Within rev-vdW-DF2, the band of the O-H stretch of hydrogen-bonded OH bonded to Si (the higher in wavenumber of 2 such; one mode per cell) at the reacting site after the step O-H* + O-Ru(C5H5)* → (O)2Ru* + CpH (earlier: RuCp2 binds at O-H and loses Cp as CpH) on a-SiO2 terminated by OH at an areal density of 4.1 nm⁻² (slab model with a cell area of 1.5 nm²) (remark: such values missed their lab check in r2SCAN+rVV10; one small patch, and a learned potential made the glass; the product may have lower forms) is found to have a harmonic wavenumber of 3543 cm-1.
Within DD-PBE0 on HSE06 geometries, Al on Si's site next to Sc on Si's site in 4H-SiC in P63mc (4H polytype, charge -1, spin 1/2, on the hexagonal site of Si and the quasi-cubic site of Si, about Cs symmetry, nucleus: Si with 4 C at 1.87 to 1.89 Å, 4.5 Å from the atom with the most spin, mean of 2 alike) (remark: the isotropic part lacks core polarization) is found to have an isotropic ²⁹Si hyperfine coupling a of -6.62 MHz and an axial ²⁹Si hyperfine coupling b (A∥ = a + 2b) of -2.10 MHz.
Within r²SCAN on HSE06 geometries, a Si–Nb defect pair (Si_Hf–Nb_Hf) in monoclinic HfO2 in P2_1/c, no. 14 (charge -2, spin 1/2, about C1 symmetry, nucleus: O with 1 Si at 1.68 Å and 2 Hf at 2.11 to 2.19 Å, 4.43 Å from the atom with the most spin) (remark: may be spin-contaminated) is found to have a quadrupole coupling eQVzz/h of ¹⁷O of -3.13 MHz and a net spin on the atom (in its Voronoi cell) of -0.050 electrons.
An O atom (neighbours In at 2.09 Å (which has 5 O), Zn at 2.15 Å (4 O), Zn at 2.16 Å (5 O), In at 2.26 Å (6 O)) in In-Ga-Zn oxide (amorphous, 5:1:6 metal atomic ratio) (quenched structure 5, no defects, broadening of 1 eV, energy axis shifted so the ZnO peak matches experiment) was studied in LAK with a full core hole on r²SCAN geometries (remark: such values missed their lab check; a learned potential made the glass), where its onset of the O K-edge absorption (where the cross-section reaches 0.25 Mb) equals 530.79 eV, its centroid of the O K-edge absorption (over 528 to 548 eV) equals 538.09 eV, its peak energy of the O K-edge absorption (1st of 4 peaks) equals 533.4 eV, its peak energy of the O K-edge absorption (2nd of 4 peaks) equals 538.0 eV, its peak energy of the O K-edge absorption (3rd of 4 peaks) equals 540.0 eV and its peak energy of the O K-edge absorption (4th of 4 peaks) equals 544.0 eV.
Within r²SCAN+rVV10//rev-vdW-DF2, CH3CH2CH2C* → CH3CH2CHC* + H* on Al/Ru-terminated RuAl(110) (remark: the same calculation in rev-vdW-DF2 missed its lab check; the slab's lower magnetic state isn't used) is found to have an activation barrier from the adsorbed reactant of 0.52 eV.
Within PBE0-D3(BJ)//ωB97X-D3(BJ), the gas-phase ligand exchange WOF4 + In(CH3)3 → WO(CH3)F3 + In(CH3)2F (remark: not checked against measurements) is found to have a reaction enthalpy at 298 K of 15.6 kJ/mol.
Within B3LYP-D4/C-PCM with no outer waters, the aqueous [NiCl4(H2O)2]⁻ ion (spin-1/2 octahedral complex) is found to have a O-H bond length of the most positive H of 0.972 Å, a zero-point energy of 142.7 kJ/mol and a coordination number of Ni of 6.
Within r2SCAN, a Zn atom (bonded to 4 O at 1.83 to 2.49 Å) in a-Ga-Zn-O (cation ratio Ga:Zn = 2:1) (pristine, quenched model 7) (remark: such values missed their lab check; a learned potential made the glass) is found to have a quadrupole coupling C_Q of ⁶⁷Zn of 48.6 MHz and a field-gradient asymmetry η of 0.75.
Within harmonic transition-state theory on rev-vdW-DF2, the reaction of Al(CH3CH(CH2)CH3)2* with TiI4* to form Al(CH3CH(CH2)CH3)2I* and TiI3* on Al-terminated Al3Ti(110) (remark: this method missed its lab check on barriers) is found to have a log10 of the forward rate constant in s⁻¹ (200 °C, per site at unit coverages) of 5.4, a log10 of the forward rate constant in s⁻¹ (300 °C, per site at unit coverages) of 6.6, a log10 of the forward rate constant in s⁻¹ (400 °C, per site at unit coverages) of 7.4 and a log10 of the backward rate constant in s⁻¹ (300 °C, per site at unit coverages) of 7.3.
antipolar Pbca ZrO2 co-doped with 6.25% Al on the cation sublattice and 3.12% H on the anion sublattice (cell and ions relaxed to zero stress, single Zr30Al2O62H2 SQS cell) was studied in r²SCAN+rVV10, where its mean Bader charge of Al equals 2.60 e, its mean Bader charge of Zr equals 2.68 e, its mean Bader charge of H equals -0.62 e and its mean Bader charge of O equals -1.36 e.
A H–F defect pair (H_i–F_i) in bixbyite In2O3 (net magnetization 1 μB (q = +1), 0 μB (q = 0)) was studied in DD-r²SCAN (remark: such values missed their lab check), where its vertical emission energy if radiative (electron capture at charge +1) equals 1.61 eV.
the dissociation of adsorbed CoI into adsorbed Co and adsorbed I on Co/Si-terminated CoSi2(110) was studied in RPBE//rev-vdW-DF2 (remark: this method puts whole depositions too far uphill), where its reaction energy (each species adsorbed separately) equals -0.20 eV.
Within r²SCAN+rVV10, pyridine adsorbed on Ge(110), with one H on each top Ge atom (coverage 0.74 per nm², intact) is found to have a shortest nonbonded distance from adsorbate N to surface Ge of 3.54 Å.
the reactant complex of the gas-phase ligand exchange SiH(N(CH3)2)3 + AlCl3 → SiCl(N(CH3)2)3 + AlHCl2 (spin singlet) was studied in PBE0-D3(BJ)//ωB97X-D3(BJ) (remark: not checked against measurements), where its enthalpy at 298 K relative to the separated reactants equals -146.2 kJ/mol.
interstitial O in a non-crystalline In-Ga-Zn mixed oxide (In:Ga:Zn = 2:1:2 by moles of metal) (charge 0, as a peroxide ion, with O bonded to Ga at 1.88 Å, In at 2.24 Å, and O bonded to In at 2.19 Å, In at 2.24 Å) was studied in r2SCAN (remark: a learned potential made the glass), where its O-O bond length equals 1.493 Å, its highest harmonic wavenumber of the defect's atoms, with the host held equals 864 cm-1 and its mean Bader charge of that O equals -0.70 e.
Within ωB97M-V/C-PCM//B3LYP-D4, H3O⁺-assisted Si–C bond cleavage by HF in the low-k organosilicate cluster model Si(OH)F2-CH3 in aqueous solution (3 additional explicit water molecules, 1 M preassociated etchant, associative pathway) (remark: this method missed its lab check) is found to have a Gibbs energy barrier at 25 °C (largest rise from the reactants or any minimum reached first) of 156.9 kJ/mol and a log10 of the Eyring rate per bond in s⁻¹ (25 °C, 1 mol/L of preassociated etchant) of -14.7.
gaseous MoCp(allyl)(CO) (name: (allyl)(carbonyl)(cyclopentadienyl)molybdenum) was studied in G0W0@ωB97X-D3(BJ)//ωB97X-D3(BJ) (remark: not checked against measurements; a ground state's spin is unsure), where its binding energy of occupied level 19 (counted from the highest, with levels of like energy grouped) equals 24.5 eV, its binding energy of occupied level 20 (counted from the highest, with levels of like energy grouped) equals 27.1 eV and its binding energy of occupied level 21 (counted from the highest, with levels of like energy grouped) equals 33.3 eV.
A Si atom (in BrSi; bonded to Br, and to 4 Mo of the surface) of reacted SiBr4 (split into BrSi (on Mo) and 3 × Br (on Mo)) on adsorbate-free Mo (110) facet (areal coverage of 0.89 per square nanometer) was studied in r²SCAN+rVV10 (remark: other products may be lower), where its bond length Si-Br equals 2.23 Å, its shortest bond length Si-Mo (to the surface) equals 2.44 Å, its longest bond length Si-Mo (to the surface) equals 2.78 Å and its height above the adsorbate-free surface's top heavy atom equals 1.8 Å.
A Mo atom (in Cl4Mo; bonded to 4 Cl, and to 2 Ir of the surface) of the adsorbed product of the step MoCl5 → MoCl4* + Cl* on adsorbate-free Ir (111) facet (areal coverage of 0.98 per square nanometer) was studied in PBEsol ΔSCF on r²SCAN+rVV10 geometries (remark: its lab check passed, but had no case like this; its calibration, in a metal, may not carry over; the product may have lower forms; about the mean of a spin-split line; less sure for a transition metal in a compound), where its core-level Mo 3d5/2 binding energy (from the Fermi level, calibrated to one measured line) equals 228.70 eV.
polar orthorhombic (Pca21) ZrO2 with Ge on 6.25% of the cation sites and Ti on 6.25% of the cation sites (stress-free, one quasi-random Zr28Ge2Ti2O64 cell, uniform polarization reversal with the polar and spacer layers swapping roles) was studied in r²SCAN+rVV10 (remark: this method missed its lab check; the polar phase is strongly distorted; real films switch at far lower fields), where its intrinsic coercive field from the path's steepest slope (forward) equals 2.6 MV/cm and its intrinsic coercive field from the path's steepest slope (backward) equals 3.2 MV/cm.
the reactant complex of the gas-phase protolysis TaH2Cp2(OH) + H2O → TaHCp2(OH)2 + H2 (spin singlet) was studied in r²SCAN-D4//ωB97X-D3(BJ) (remark: not checked against measurements), where its enthalpy at 298 K relative to the separated reactants equals -41.8 kJ/mol.
Within rev-vdW-DF2//r²SCAN+rVV10, the removal of one surface atom as GeO(g) on initially bare Si0.5Ge0.5(100), with buckled dimers (p(2×2)), after adsorbing 13.1 O per nm² (1.23 nm² cell) (remark: not checked against measurements; a rebuilt layer, which a real surface needn't reach; an upper bound; one random arrangement of the alloy) is found to have a removal energy (at the easiest site found, with any ligands taken from the surface) of 4.79 eV.
CH3CH2OH(ads) → CH3CH2O(ads) + H(ads) on Ru(0001) at a F precoverage of 11.8 nm⁻² (periodic surface cell of 1.02 square nanometres) was studied in r²SCAN+rVV10//rev-vdW-DF2 (remark: not checked against measurements), where its reaction energy (each species adsorbed separately) equals 0.94 eV.
An In atom (bonded to 5 O; 3.68 Å from the defect) at an O vacancy holding two H (charge 0; as two H on metals; the missing O was bonded to 2 In and 2 Zn; nearest metals Zn at 2.0 Å, In at 2.1 Å, Zn at 2.5 Å, In at 2.7 Å and In at 3.4 Å) in a-In-Zn-O (cation ratio In:Zn = 1:1) was studied in HSE06 on r²SCAN geometries (remark: such values missed their lab check, which had only other elements; a learned potential made the glass; the structure isn't a minimum in HSE06), where its quadrupole coupling C_Q of ¹¹⁵In equals 133 MHz.
GaAlAs2 (P-4m2) with Cd on 3.12% of the Ga sites (3.4×10²⁰ cm⁻³) (ordered alloy, periodic array of neutral dopants, at the undoped r2SCAN lattice, no spin-orbit coupling) was studied in LAK on r²SCAN geometries (remark: not checked against measurements), where its number of free holes per dopant equals 1.
Within LAK with a full core hole on r²SCAN geometries, an O atom (neighbours In at 2.09 Å (which has 4 O), In at 2.15 Å (6 O), In at 2.16 Å (3 O); 2.3 Å from the defect) at an O vacancy (charge 0; the missing O was bonded to 2 In and 2 Zn; nearest metals In at 1.7 Å, Zn at 2.2 Å, In at 2.4 Å, Zn at 2.6 Å and Zn at 3.3 Å) in a-In-Zn-O (cation ratio In:Zn = 2:1) (broadened by 1 eV, energy scale aligned to the experimental peak of ZnO) (remark: such values missed their lab check; a learned potential made the glass) is found to have an onset of the O K-edge absorption (where the cross-section reaches 0.25 Mb) of 530.52 eV, a centroid of the O K-edge absorption (over 528 to 548 eV) of 538.10 eV, a peak energy of the O K-edge absorption (1st of 3 peaks) of 533.0 eV, a peak energy of the O K-edge absorption (2nd of 3 peaks) of 537.0 eV and a peak energy of the O K-edge absorption (3rd of 3 peaks) of 540.9 eV.
The Si interstitial in bixbyite La2O3 was studied in r2SCAN (remark: this charge state isn't settled), where its Bader charge of the Si atom (defect charge +2) equals 1.90 e and its Bader charge of the Si atom (defect charge 0) equals 0.64 e.
Within ωB97M-V/C-PCM//B3LYP-D4, HF + Ge(OH)(OGeOH) → GeF(OH) + Ge(OH)2 (in water) (in pure water, 1 M undissociated molecules, continuum solvation only) (remark: checked against only a few measurements) is found to have a Gibbs energy of reaction at 25 °C of -30.8 kJ/mol.
the reactant complex of the gas-phase insertion WBr5 + SiCl2 → W(SiBrCl2)Br4 (doublet) was studied in ωB97X-D3(BJ), where its entropy at 298 K and 1 bar relative to the separated reactants equals -175.2 J/(mol K), its W-Cl distance (additional bond between the two reactants) equals 2.51 Å, its W-Cl Mayer bond order (additional bond between the two reactants) equals 0.56, its total Hirshfeld charge on the first reactant's atoms equals 0.06 e and its net spin population on the first reactant's atoms equals 0.96.
Within optB88-vdW//rev-vdW-DF2, ScI3 adsorbed on the mixed aluminum/scandium-terminated (111) face of Al3Sc already carrying 16.4 aluminum adatoms per square nanometer (periodic surface cell of 1.16 square nanometres) (remark: the same calculation in rev-vdW-DF2 missed its lab check on clean surfaces; the surface itself rearranges) is found to have an adsorption energy (negative if bound) of -3.35 eV and a change in adsorption energy from the clean surface (positive if weaker) of 0.30 eV.
layered hexagonal GaN co-doped with 12.5 cat% Li and 25 cat% Ti, held flat (cell and ions relaxed to zero stress, single Ga30Ti12Li6N48 SQS cell) was studied in HSE06 on r²SCAN+rVV10 geometries (remark: not checked against measurements), where its energy relative to the wurtzite phase equals 180.3 meV per formula unit.
the CH3CH(CH3)O ligand dissociation Ti(CH3CH(CH3)O)4* → Ti(CH3CH(CH3)O)3* + CH3CH(CH3)O* on the Si-terminated (111) surface of C54 TiSi2 at an Cl precoverage of 7.7 nm⁻² (periodic surface cell of 1.82 square nanometres) was studied in rev-vdW-DF2 (remark: this method missed its lab check on clean surfaces' barriers; the surface itself rearranges; the layer rearranges into a higher form than its reference, and a lower one may exist; may include a further rebuilding of the surface; any barrier to entering the layer is left out), where its energy of the transition state relative to the gas-phase reactant equals 0.06 eV.